First-principles data

orthorhombic hafnium titanate (P2_12_12) was studied in r²SCAN+rVV10, where its density equals 7.20 g cm⁻³, its energy relative to competing phases equals 45 meV/atom and its atomisation energy per atom equals 7.41 eV per atom. Experimentally, HfTiO4 (Pbcn) has a density of 7.21 g/cm³.
Within r2SCAN, cubic S4 W1 Zn3 (P-43m) is found to have a density of 5.30 g cm⁻³, an energy relative to competing phases of 512 meV/atom, an atomisation energy per atom of 3.42 eV per atom and a total DOS at the Fermi energy of 0.32 per eV per atom.
Within r2SCAN, rhombohedral Ge2 Mo2 N5 (R3m) is found to have a density of 6.72 g cm⁻³, an energy relative to competing phases of 57 meV/atom, an atomisation energy per atom of 5.09 eV per atom and a total DOS at the Fermi energy of 0.12 per eV per atom.
Within PBEsol, trigonal Co1 Ga4 N5 (P3m1) is found to have a density of 6.20 g cm⁻³, an energy relative to competing phases of 40 meV/atom and a total DOS at the Fermi energy of 0.15 per eV per atom.
tetragonal Ca1 In4 Te3 (I4/mcm) was studied in HSEsol, where its density equals 6.25 g cm⁻³ and its energy relative to competing phases equals 95 meV/atom.
Within r2SCAN, tetragonal Al4 Bi1 Cu2 (I4/mmm) is found to have a density of 5.63 g cm⁻³, an atomisation energy per atom of 3.62 eV per atom and a total DOS at the Fermi energy of 0.25 per eV per atom.
Zr7NbN8 (Fm-3m) was studied in r2SCAN, where its density equals 7.37 g cm⁻³, its energy relative to competing phases equals 41 meV/atom, its atomisation energy per atom equals 7.11 eV per atom and its total DOS at the Fermi energy equals 0.34 per eV per atom.
trigonal Ca8 Li2 O9 (P-3m1) was studied in r2SCAN, where its density equals 3.24 g cm⁻³, its energy relative to competing phases equals 5 meV/atom and its atomisation energy per atom equals 5.41 eV per atom.
Within r²SCAN+rVV10, orthorhombic Cs2 Ni1 Te2 (Cmmm) is found to have a density of 5.48 g cm⁻³, an energy relative to competing phases of 34 meV/atom and an atomisation energy per atom of 3.14 eV per atom.
Within r²SCAN+rVV10, trigonal Mg1 S7 Ti4 (P-3m1) is found to have a density of 3.38 g cm⁻³, an energy relative to competing phases of 140 meV/atom, an atomisation energy per atom of 5.12 eV per atom and a total DOS at the Fermi energy of 0.38 per eV per atom.
ScMgAl2 (P4/mmm) was studied in r2SCAN, where its density equals 2.75 g cm⁻³, its energy relative to competing phases equals 38 meV/atom, its atomisation energy per atom equals 3.59 eV per atom and its total DOS at the Fermi energy equals 0.30 per eV per atom.
Within r²SCAN+rVV10, spinel cadmium aluminum sulfide is found to have a density of 3.62 g cm⁻³, an energy relative to competing phases of -26 meV/atom and an atomisation energy per atom of 4.16 eV per atom. In experiments on it, the density is 3.65 g/cm³ (spinel, metastable high-pressure phase, X-ray density).
Within r2SCAN, monoclinic Ag6 Ge6 P12 Pb1 Si2 Sn1 (Cm) is found to have a density of 5.38 g cm⁻³, an energy relative to competing phases of -1 meV/atom and an atomisation energy per atom of 3.54 eV per atom.
Within r²SCAN+rVV10, triclinic Ba1 Bi2 F10 O1 (P-1) is found to have a density of 6.24 g cm⁻³, an energy relative to competing phases of 180 meV/atom and an atomisation energy per atom of 3.80 eV per atom.
Rb2KCd7TlIn3Sb13 (Cm) was studied in r²SCAN+rVV10, where its density equals 5.86 g cm⁻³, its energy relative to competing phases equals 13 meV/atom and its atomisation energy per atom equals 2.41 eV per atom.
Within r2SCAN, LaAu2Si2 (I4/mmm) is found to have a density of 9.98 g cm⁻³, an energy relative to competing phases of -33 meV/atom, an atomisation energy per atom of 4.72 eV per atom and a total DOS at the Fermi energy of 0.26 per eV per atom.
Within r²SCAN+rVV10, tetragonal Bi2 Ca1 Sn1 (I-42d) is found to have a density of 6.21 g cm⁻³, an atomisation energy per atom of 2.90 eV per atom and a total DOS at the Fermi energy of 0.003 per eV per atom.
monoclinic Al1 Ga1 P2 (Cm) was studied in r2SCAN, where its density equals 3.08 g cm⁻³, its energy relative to competing phases equals 169 meV/atom and its atomisation energy per atom equals 3.77 eV per atom.
Within r2SCAN, trigonal Ca4 Si7 Zn1 (P3m1) is found to have a density of 2.76 g cm⁻³, an energy relative to competing phases of 36 meV/atom, an atomisation energy per atom of 3.97 eV per atom and a total DOS at the Fermi energy of 0.14 per eV per atom.
Within r2SCAN, rhombohedral Ag1 K1 O6 Ta2 (R32) is found to have a density of 8.03 g cm⁻³, an energy relative to competing phases of 19 meV/atom and an atomisation energy per atom of 6.24 eV per atom.
tetragonal Co1 Nb4 Si1 (P4/mcc) was studied in r2SCAN, where its density equals 7.97 g cm⁻³, its energy relative to competing phases equals 25 meV/atom, its atomisation energy per atom equals 6.20 eV per atom and its total DOS at the Fermi energy equals 0.87 per eV per atom.
trigonal Al3 O6 Pt7 (P-3m1) was studied in r2SCAN, where its density equals 13.59 g cm⁻³, its energy relative to competing phases equals 28 meV/atom and its total DOS at the Fermi energy equals 0.50 per eV per atom.
Within r2SCAN, orthorhombic Cu1 K1 O1 (Cmcm) is found to have a density of 3.09 g cm⁻³, an energy relative to competing phases of 19 meV/atom and an atomisation energy per atom of 3.60 eV per atom. Experimentally, Cu1 K1 O1 (KAgO type, I-4m2) has a density of 3.32 g/cm³ (X-ray density).
monoclinic Ir1 S1 Si1 (P2_1/c) was studied in r²SCAN+rVV10, where its density equals 8.95 g cm⁻³, its energy relative to competing phases equals 73 meV/atom and its atomisation energy per atom equals 5.81 eV per atom.